Computed values

Ga3Al2P2Sb3 [R3m, no. 160], neutral antimony antisite on the gallium site (Sb_Ga) (next to 1 P and 3 Sb), 30-atom simulation cell, with respect to the elemental phases / PBEsol / formation energy E_f 2.0 eV
Sc3Ni7P4 [C2/m, no. 12], neutral vacant nickel site (Va_Ni) (site 1 of 4), 28-atom simulation cell, with respect to the elemental phases / LDA (remark: doubtful: it includes the strain energy of another functional's geometry) / formation energy E_f 1.7 eV
La8RuIrPt2 [P2/m, no. 10], neutral ruthenium interstitial (Ru_i), 24-atom simulation cell, with respect to the elemental phases / SOGGA (remark: doubtful: it includes the strain energy of another functional's geometry) / formation energy E_f -0.1 eV
MgLaCu [P-62m], neutral La vacancy, 27-atom cell, from the pure elements / HSE06 (remark: doubtful: it includes the strain energy of another functional's geometry) / formation energy E_f 2.3 eV
HfWTi2O8 [C2, no. 5], neutral hafnium interstitial (Hf_i), 36-atom simulation cell, with respect to the elemental phases / HSE06 (remark: doubtful: it includes the strain energy of another functional's geometry) / formation energy E_f -0.5 eV
YSc4AlN6 [Pmm2, no. 25], neutral vacant yttrium site (Va_Y), 48-atom simulation cell, with respect to the elemental phases / optB86b-vdW (remark: doubtful: it includes the strain energy of another functional's geometry) / formation energy E_f 8.3 eV
MgSc2VO6 [P1, no. 1], neutral vacant oxygen site (Va_O) (site 1 of 6), 30-atom simulation cell, with respect to the elemental phases / r2SCAN / formation energy E_f 5.4 eV
Sb4SSeTe4 [R3m, no. 160], neutral vacant tellurium site (Va_Te) (site 3 of 4), 40-atom simulation cell, with respect to the elemental phases / HSE06+D3(BJ) (remark: doubtful: it includes the strain energy of another functional's geometry) / formation energy E_f 2.1 eV
ScBi2S4Br [C2/m], neutral S-on-Br antisite, 48-atom cell, from the pure elements / MACE-MPA-0 (machine-learned potential) / formation energy E_f 2.0 eV
TiCoAl [Cmcm, no. 63], neutral vacant titanium site (Va_Ti), 36-atom simulation cell, with respect to the elemental phases / r2SCAN / formation energy E_f 2.9 eV
NbPd6Cu [P4/mmm, no. 123], neutral copper antisite on the niobium site (Cu_Nb), 32-atom simulation cell, with respect to the elemental phases / r2SCAN / formation energy E_f 2.1 eV
Ca2PbI6 [P-31m, no. 162], neutral oxygen interstitial defect (O_i), 27-atom simulation cell, with respect to the elemental phases / mBEEF (remark: doubtful: it includes the strain energy of another functional's geometry) / formation energy E_f -0.6 eV
SrGaSi [I41md, no. 109], neutral carbon interstitial defect (C_i), 30-atom simulation cell, with respect to the elemental phases / r2SCAN+D3(BJ)-ATM (remark: doubtful: it includes the strain energy of another functional's geometry) / formation energy E_f 1.7 eV
V2ReMoS8 [Pmm2, no. 25], neutral vacant sulfur site (Va_S) (next to 2 Re and 1 V), 24-atom simulation cell, with respect to the elemental phases / mBEEF (remark: doubtful: it includes the strain energy of another functional's geometry) / formation energy E_f 2.6 eV
CdHg2SeTe2 [Cm, no. 8], neutral vacant selenium site (Va_Se), 36-atom simulation cell, with respect to the elemental phases / vdW-DF3-opt1 (remark: doubtful: it includes the strain energy of another functional's geometry) / formation energy E_f 1.7 eV
TiCo2NiSi2 [P21/m, no. 11], neutral vacant nickel site (Va_Ni), 24-atom simulation cell, with respect to the elemental phases / PET-OMat-S (machine-learned potential) / formation energy E_f 1.7 eV
CrIr3 [P63/mmc], neutral Ir vacancy, 24-atom cell, Ir-rich / r2SCAN / formation energy E_f 2.2 eV
Sc2TeSe [P-6m2, no. 187], neutral helium interstitial defect (He_i), 36-atom simulation cell, with respect to the elemental phases / PBEsol / formation energy E_f 1.6 eV
SrAu4As2 [P42/mnm], neutral As vacancy, 28-atom cell, from the pure elements / HSE06 (remark: doubtful: it includes the strain energy of another functional's geometry) / formation energy E_f 0.7 eV
PdAu3Cu2In3 [P-62m, no. 189], neutral copper interstitial (Cu_i), 27-atom simulation cell, with respect to the elemental phases / PBEsol (remark: doubtful) / formation energy E_f 0.6 eV
Pd6AuSb2 [C2/m, no. 12], neutral vacant palladium site (Va_Pd) (next to 1 Au, 8 Pd and 3 Sb), 36-atom simulation cell, with respect to the elemental phases / HSE06 (remark: doubtful: it includes the strain energy of another functional's geometry) / formation energy E_f 1.1 eV
MgHg5SeTe5 [P1], neutral Hg vacancy (site 1 of 5), 36-atom cell, from the pure elements / PBEsol / formation energy E_f 1.6 eV
La2YIn3Te6 [C2/m, no. 12], neutral vacant indium site (Va_In) (site 1 of 2), 36-atom simulation cell, with respect to the elemental phases / r2SCAN (remark: doubtful) / formation energy E_f 0.4 eV
Sn4SiGe3 [Pmm2, no. 25], neutral vacant tin site (Va_Sn) (site 4 of 4), 32-atom simulation cell, with respect to the elemental phases / SevenNet-0 (machine-learned potential) / formation energy E_f 0.2 eV
MgPb3S2Se2 [Pmm2, no. 25], neutral vacant selenium site (Va_Se) (site 1 of 2), 32-atom simulation cell, with respect to the elemental phases / HSE06 (remark: doubtful: it includes the strain energy of another functional's geometry) / formation energy E_f 2.4 eV
Bi2O3 [Pbcn, no. 60], neutral helium interstitial defect (He_i), 40-atom simulation cell, Bi-rich chemical potentials / PET-MAD-S 1.6+D3(BJ) (machine-learned potential) / formation energy E_f 1.0 eV
La2FeNiGe4 [Amm2, no. 38], neutral vacant nickel site (Va_Ni), 32-atom simulation cell, with respect to the elemental phases / r2SCAN+rVV10 / formation energy E_f 1.1 eV
Cs2ZrBr5I [I4mm, no. 107], neutral lithium interstitial defect (Li_i), 36-atom simulation cell, with respect to the elemental phases / PET-OMat-S (machine-learned potential) / formation energy E_f -1.0 eV
Ru2Cu7Al3 [P3m1, no. 156], neutral aluminum antisite on the ruthenium site (Al_Ru) (next to 4 Al, 9 Cu and 1 Ru), 36-atom simulation cell, with respect to the elemental phases / r2SCAN / formation energy E_f -1.2 eV
SbSe [C2/m, no. 12], neutral vacant antimony site (Va_Sb), 36-atom simulation cell, Sb-rich chemical potentials / r2SCAN+D4 (remark: doubtful: it includes the strain energy of another functional's geometry) / formation energy E_f 0.6 eV
Sr2Zn2Sb2O [P63/mmc], neutral Sr-on-Zn antisite, 42-atom cell, from the pure elements / HSE06 (remark: doubtful: it includes the strain energy of another functional's geometry) / formation energy E_f 0.7 eV
TiTe [P4/nmm, no. 129], neutral titanium antisite on the tellurium site (Ti_Te), 32-atom simulation cell, Ti-rich chemical potentials / r2SCAN+D3(BJ) / formation energy E_f 1.3 eV